Formula; System; Theory; Average effective coordination number of Hf; Mean bond distance of Hf to its bonded neighbours [angstrom]; Average effective coordination number of Zr; Mean bond distance of Zr to its bonded neighbours [angstrom]; Average effective coordination number of O; Mean bond distance of O to its bonded neighbours [angstrom]
Hf₀.₅Zr₀.₅O₂ with the antipolar Pbca structure; ε_xx = ε_yy = -2% referred to the polar phase's (001) plane, this phase's own lowest-energy orientation, one SQS realization, Hf₁₆Zr₁₆O₆₄; r2SCAN+rVV10; 6.8; 2.137; 6.8; 2.148; 3.4; 2.140